First-principles data

When an O atom (bonded to 2 Ga; 3.48 Å from the defect) at interstitial H (charge -1; as H on metal; nearest metals Zn at 1.6 Å, Zn at 1.7 Å, In at 3.2 Å, In at 3.4 Å and Zn at 3.4 Å) in low-density amorphous InGaZnO<sub>4</sub> (5.53 g/cm³) is calculated with HSE06 on r2SCAN geometries (remark: such values missed their lab check; a learned potential made the glass; usually not the lowest form at this charge), the quadrupole coupling C_Q of ¹⁷O is 5.07 MHz.